Formula	Symmetry	System	Method	Remark	Result
reaction Ni(EtCp)2* → Ni(EtCp)* + (EtCp)* on Al-terminated NiAl(100)	-	-	harmonic transition-state theory on rev-vdW-DF2	this method missed its lab check on barriers; DFT didn't follow the whole path	log10 of the forward rate constant in s⁻¹ (200 °C) 10.3; log10 of the forward rate constant in s⁻¹ (300 °C) 10.8; log10 of the forward rate constant in s⁻¹ (400 °C) 11.1; log10 of the backward rate constant in s⁻¹ (300 °C, per site at unit coverages) -20.8; log10 of the reaction probability per collision from the gas (300 °C) 0.0
Ge(100)-(2×1), with one H on each dimer atom	-	reaction Ge-H* + MgCp2 → Ge-Mg(C5H5)* + CpH (ligand exchange on a hydrogen-ended surface), 1.28 nm² cell	r2SCAN+rVV10	not checked against measurements	adsorption energy before reaction (negative if bound) -0.48 eV; reaction energy (from the separated reactants to the separated products) 0.44 eV; reaction energy (from the separated reactants to the adsorbed products, before desorption) -0.07 eV; desorption energy of the gaseous product 0.51 eV
amorphous In-Zn-O with In:Zn = 1:5	-	O atom (bonded to 4 Zn; 4.00 Å from the defect) at interstitial H (charge -1; as H on metal; nearest metals Zn at 1.7 Å, Zn at 1.7 Å, Zn at 1.9 Å, Zn at 3.1 Å and Zn at 3.2 Å)	HSE06 on r2SCAN geometries	such values missed their lab check; a learned potential made the glass; usually not the lowest form at this charge	quadrupole coupling C_Q of ¹⁷O 1.23 MHz
hexagonal boron nitride	-	magnesium-on-boron substitution, net spin 1 μB at charge 0 and 0 μB at charge -1	DD-r2SCAN	it has rearranged away from the named sites; such values missed their lab check	vertical emission energy if radiative (electron capture at charge 0) 3.49 eV; vertical photoionization energy (electron release from charge -1) 4.99 eV; vertical emission energy if radiative (hole capture at charge -1) 1.74 eV; vertical photoionization energy (hole release from charge 0) 3.25 eV
complex of F with a Si dangling bond (three Si neighbors) in the vicinity of the Si(001)/HfSiO4 interface	-	0.7 Å into the Si from interface 1, the upper (001) face of Si against HfSiO4	HISS	one site in one model; the site was built around H, so may be tight; a lower structure may be missing; not checked against measurements	binding energy (positive if bound) relative to a free F atom (charge 0 before and after) 5.59 eV; binding energy (positive if bound) relative to a free F atom (Fermi level at the VBM of Si) 5.35 eV; binding energy (positive if bound) relative to a free F atom (Fermi level at mid-gap of Si) 5.59 eV; binding energy (positive if bound) relative to a free F atom (Fermi level at the CBM of Si) 5.48 eV
CHOH on Ir(211) with 1.8 preadsorbed CH2CHCH2 per nm²	-	1.09 nm² cell	rev-vdW-DF2	-	shortest bond from adsorbate C to surface Ir 2.08 Å; C-H bond length within the adsorbate 1.10 Å; C-O bond length within the adsorbate 1.37 Å; O-H bond length within the adsorbate 0.99 Å
nickel trialuminide	#62	(001) cleavage, cementite-type structure, axes c < a < b, cut between atomic planes 1.10 Å apart, with Al outermost on both sides	r2SCAN meta-GGA	-	rigid separation energy (at a rigid opening of 1.05 Å) 1.801 J/m²; rigid separation energy (at a rigid opening of 1.4 Å) 2.272 J/m²; rigid separation energy (at a rigid opening of 1.9 Å) 2.778 J/m²; rigid separation energy (at a rigid opening of 2.6 Å) 3.025 J/m²; rigid separation energy (at a rigid opening of 3.6 Å) 3.151 J/m²; rigid separation energy (rigidly separated, far apart) 3.202 J/m²
Si(OH)3-GeH3 + H3O⁺ (aq), TS3 of acid hydrolysis of Si-Ge, SiGe cluster model	-	3 further explicit waters, etchant at 1 mol/L, associative path; at this point: 3 H transfers	B3LYP-D4/C-PCM	-	Si-Ge distance (bond to the leaving group) 4.551 Å; magnitude of the imaginary frequency 1053 cm-1